DFT results

At the PBEsol level, TiNiCo2Si2 (space group Pmc2_1, #26) (1/1 superlattice) shows a mean distance from Ni to its 16 nearest neighbours of 2.772 Å.